{"compound": "Ba5Sb4", "space_group": "P21/c", "system": "S substituting for Sb (7-fold site), 1 in 16", "method": "PBEsol", "substitution energy [eV]": -1.70}